Computed values

We ran r²SCAN on Al at the Σ3 (112)[1-10] symmetric tilt grain boundary of bcc W (area per solute atom of 0.74 nm²) (remark: not checked against measurements) and found that its free-surface segregation energy from a substitutional site in bulk W (negative if bound) (solute at its most stable site on either fracture surface) is -1.39 eV.